Computed values

We ran HSE06 (partly with r2SCAN force constants) + T-matrix on a substitutional antimony impurity at the aluminum site (SbAl) in AlN (q = -2) (remark: not checked against measurements; the defect's scattering is probably a little low; a weak resonance can come from the cell's size; from a small supercell, whose images affect the defect strongly) and found that its ν$_{res}$ for phonon scattering is 2.3 THz.

We ran HSE06 hybrid DFT on a substitutional arsenic impurity at the fluorine site (AsF) in α-AlF$_{3}$ (remark: a charge may not be stable; the host's gap may be too narrow) and found that its transition level (3+/4+) above E$_{v}$ is 3.46 eV, its transition level (3+/4+) below E$_{c}$ is 7.08 eV, its triple donor level (2+/3+) above E$_{v}$ is 3.59 eV and its triple donor level (2+/3+) below E$_{c}$ is 6.94 eV.

When an S atom (in CH3S; bonded to C, and to 2 Cu of the surface; one of 2 alike) of reacted Me2S2 (split into 2 × CH3S (on Cu)) on bare Cu(111) (coverage 1.14 per nm²) is calculated with r2SCAN ΔSCF on r2SCAN+rVV10 geometries (remark: its lab check passed, but had no case like this; other products may be lower), the S 2p3/2 core-electron binding energy (CEBE) from E$_{F}$ on a scale anchored to one measured line is 161.74 eV.

When GeCl$_{4}$ adsorbate on a hydroxylated monoclinic HfO$_{2}$($\bar{1}$11) surface with terminal and bridging OH coverages of 2.3 and 2.3 per nm², respectively (coverage 0.76 per nm², reacted: split into GeCl3 (on Hf and O) and Cl (on Hf), 1 Ge-Cl bond opened) is calculated with ωB97M-V//r2SCAN+rVV10 (remark: not checked against measurements; other products may be lower), the reactive adsorption energy from the gas (negative if exothermic) is -1.94 eV.

When vapor-phase Mo(C$_{6}$H$_{6}$) splitting into one molybdenum atom and C$_{6}$H$_{6}$ is calculated with r2SCAN-D4//ωB97X-D3(BJ) (remark: not checked against measurements), the bond dissociation energy D_0 is 0.69 eV.

We ran r2SCAN meta-GGA on an O atom (bonded to 2 In, 1 Ga and 1 Zn; 3.32 Å from the defect) at interstitial H (charge +1; as a hydroxyl; nearest metals Zn at 2.2 Å, Zn at 2.5 Å, In at 2.6 Å, In at 2.7 Å and Ga at 2.9 Å) in In-Ga-Zn oxide (amorphous, 5:1:6 metal atomic ratio) (remark: such values missed their lab check; a learned potential made the glass) and found that its ¹⁷O quadrupole coupling C_Q (eQV_zz/h) is -2.81 MHz and its quadrupolar asymmetry parameter η$_{Q}$ is 0.88.

We ran HSE06 ΔSCF on r2SCAN+rVV10 geometries on an O atom (in a molecule with no bond to the surface; bonded to H and C; donating an H bond to O) of intact adsorbed HCOOH on α-cristobalite SiO2(101) with 4.9 single silanols per nm² (coverage 0.61 per nm²) (remark: not checked against measurements) and found that its O 1s core-electron binding energy shift (ΔCEBE) relative to the O with bonded neighbours H and C in HCOOH vapour is -0.81 eV.

We ran r2SCAN + spin-orbit coupling + Boltzmann transport with a constant mean free path on tetragonal InNi$_{2}$Zr$_{2}$ [P4/mbm, #127] (r2SCAN-optimized geometry) (remark: not checked against measurements) and found that its orbital magnetoresistance with the field perpendicular to the current (three-axis average, field × mean free path = 100 T nm) is 2.3 %, its orbital magnetoresistance with the field perpendicular to the current (three-axis average, field × mean free path = 1000 T nm) is 47 %, its longitudinal Lorentz-force magnetoresistance Δρ/ρ$_{0}$ (three-axis mean, B × mean free path = 100 T nm) is 0.76 % and its longitudinal Lorentz-force magnetoresistance Δρ/ρ$_{0}$ (three-axis mean, B × mean free path = 1000 T nm) is 16 %.